free-standing (110) film of 7 cation layers cut from zinc blende (F-43m) AlN, indexed with a = 4.4 Å, b = 4.4 Å, c = 4.4 Å, no adsorbates / r2SCAN+rVV10 (remark: not checked against measurements) / average nearest-neighbour bond length in cation plane 1 counted inwards from the surface (mean of upper and lower faces) 1.801 Å / average nearest-neighbour bond length in cation plane 2 counted inwards from the surface (mean of upper and lower faces) 1.885 Å / average nearest-neighbour bond length in cation plane 3 counted inwards from the surface (mean of upper and lower faces) 1.894 Å / average nearest-neighbour bond length in cation plane 4 counted inwards from the surface (mean of upper and lower faces) 1.889 Å
free-standing (110) slab of cubic (Fm-3m) ZrO$_2$ with 5 cation layers, bare slab, symmetry preserved / r2SCAN+rVV10 (remark: not checked against measurements; keeps its phase only while its symmetry is held) / average nearest-neighbour bond length in cation plane 1 counted inwards from the surface (mean of upper and lower faces) 2.122 Å / average nearest-neighbour bond length in cation plane 2 counted inwards from the surface (mean of upper and lower faces) 2.200 Å / average nearest-neighbour bond length in cation plane 3 counted inwards from the surface (mean of upper and lower faces) 2.200 Å
isolated slab with 6 metal-atom layers built from bulk P21/c Hf$_{0.5}$Zr$_{0.5}$O$_2$ in the (001) orientation, interleaved Hf and Zr planes, top and bottom surfaces each with 2 HCl adsorbed per 27 Å² cell / r2SCAN+rVV10 (remark: not checked against measurements; sensitive to the arrangement of H) / average bond distance in metal layer 1 counting from the face with the higher vacuum energy 2.191 Å / average bond distance in metal layer 2 counting from the face with the higher vacuum energy 2.130 Å / average bond distance in metal layer 3 counting from the face with the higher vacuum energy 2.132 Å / average bond distance in metal layer 4 counting from the face with the higher vacuum energy 2.132 Å / average bond distance in metal layer 5 counting from the face with the higher vacuum energy 2.130 Å / average bond distance in metal layer 6 counting from the face with the higher vacuum energy 2.189 Å
a free-standing (112) film of 6 cation layers cut from tetragonal (P42/nmc) HfO2, indexed on a 3.6 × 3.6 × 5.2 Å cell, bare, held to its symmetry / r2SCAN+rVV10 (remark: not checked against measurements; keeps its phase only while its symmetry is held) / average nearest-neighbour bond length in cation plane 1 counted inwards from the surface (mean of upper and lower faces) 2.078 Å / average nearest-neighbour bond length in cation plane 2 counted inwards from the surface (mean of upper and lower faces) 2.151 Å / average nearest-neighbour bond length in cation plane 3 counted inwards from the surface (mean of upper and lower faces) 2.146 Å
a free-standing (0001) film of 6 cation layers cut from wurtzite (P63mc) ZnO, 2×2 cell, with 2 × (F⁻ added on the positive face and H⁺ added on the negative face) per 36 Å² cell / r2SCAN+rVV10 (remark: not checked against measurements) / avg. bond length (cation layer no. 1 from the +P surface) 2.020 Å / avg. bond length (cation layer no. 2 from the +P surface) 1.975 Å / avg. bond length (cation layer no. 3 from the +P surface) 1.972 Å / avg. bond length (cation layer no. 4 from the +P surface) 1.971 Å / avg. bond length (cation layer no. 5 from the +P surface) 1.972 Å / avg. bond length (cation layer no. 6 from the +P surface) 1.956 Å
free-standing (112)-oriented anatase TiO$_2$ film (I41/amd, 6 cation layers thick), H$_2$O adsorbed on both faces, 2 per 29 Å² on each / r2SCAN+rVV10 (remark: not checked against measurements) / average nearest-neighbour bond length in cation plane 1 counted inwards from the surface (mean of upper and lower faces) 1.919 Å / average nearest-neighbour bond length in cation plane 2 counted inwards from the surface (mean of upper and lower faces) 1.942 Å / average nearest-neighbour bond length in cation plane 3 counted inwards from the surface (mean of upper and lower faces) 1.945 Å
a free-standing (10-10) film of 12 cation layers cut from α (corundum, R-3c) Al2O3, indexed on a 4.8 × 4.8 × 13.0 Å cell, with 2 NH3 taken up on each face per 62 Å² cell / r2SCAN+rVV10 (remark: not checked against measurements) / average nearest-neighbour bond length in cation plane 1 counted inwards from the surface (mean of upper and lower faces) 1.855 Å / average nearest-neighbour bond length in cation plane 2 counted inwards from the surface (mean of upper and lower faces) 1.893 Å / average nearest-neighbour bond length in cation plane 3 counted inwards from the surface (mean of upper and lower faces) 1.893 Å / average nearest-neighbour bond length in cation plane 4 counted inwards from the surface (mean of upper and lower faces) 1.900 Å / average nearest-neighbour bond length in cation plane 5 counted inwards from the surface (mean of upper and lower faces) 1.899 Å / average nearest-neighbour bond length in cation plane 6 counted inwards from the surface (mean of upper and lower faces) 1.898 Å
freestanding (100)-oriented rutile GeO$_2$ (P42/mnm) film 8 cation layers thick, clean surface / r2SCAN+rVV10 (remark: not checked against measurements) / average nearest-neighbour bond length in cation plane 1 counted inwards from the surface (mean of upper and lower faces) 1.861 Å / average nearest-neighbour bond length in cation plane 2 counted inwards from the surface (mean of upper and lower faces) 1.885 Å / average nearest-neighbour bond length in cation plane 3 counted inwards from the surface (mean of upper and lower faces) 1.887 Å / average nearest-neighbour bond length in cation plane 4 counted inwards from the surface (mean of upper and lower faces) 1.886 Å
free-standing (010) nanosheet of β-Ga$_2$O$_3$ (C2/m) containing 10 layers of cations, reference cell for hkl: 12.2 × 3.0 × 5.8 Å, adsorbate loading per face: 2 H$_2$O per 69 Å² / r2SCAN+rVV10 (remark: not checked against measurements) / average nearest-neighbour bond length in cation plane 1 counted inwards from the surface (mean of upper and lower faces) 1.880 Å / average nearest-neighbour bond length in cation plane 2 counted inwards from the surface (mean of upper and lower faces) 1.894 Å / average nearest-neighbour bond length in cation plane 3 counted inwards from the surface (mean of upper and lower faces) 1.931 Å / average nearest-neighbour bond length in cation plane 4 counted inwards from the surface (mean of upper and lower faces) 1.928 Å / average nearest-neighbour bond length in cation plane 5 counted inwards from the surface (mean of upper and lower faces) 1.929 Å
substrate-free film of 10 cation planes cut parallel to (110) from a halite-type MgO crystal (Fm-3m), 2×2 cell, with 2 × (O replaced by 2 F) on each face per 50 Å² cell / r2SCAN+rVV10 (remark: not checked against measurements) / average nearest-neighbour bond length in cation plane 1 counted inwards from the surface (mean of upper and lower faces) 1.993 Å / average nearest-neighbour bond length in cation plane 2 counted inwards from the surface (mean of upper and lower faces) 2.054 Å / average nearest-neighbour bond length in cation plane 3 counted inwards from the surface (mean of upper and lower faces) 2.099 Å / average nearest-neighbour bond length in cation plane 4 counted inwards from the surface (mean of upper and lower faces) 2.091 Å / average nearest-neighbour bond length in cation plane 5 counted inwards from the surface (mean of upper and lower faces) 2.094 Å
a free-standing (100) film of 8 cation layers cut from cubic (fluorite, Fm-3m) CeO2, bare / r2SCAN+rVV10 (remark: not checked against measurements) / average nearest-neighbour bond length in cation plane 1 counted inwards from the surface (mean of upper and lower faces) 2.247 Å / average nearest-neighbour bond length in cation plane 2 counted inwards from the surface (mean of upper and lower faces) 2.338 Å / average nearest-neighbour bond length in cation plane 3 counted inwards from the surface (mean of upper and lower faces) 2.347 Å / average nearest-neighbour bond length in cation plane 4 counted inwards from the surface (mean of upper and lower faces) 2.349 Å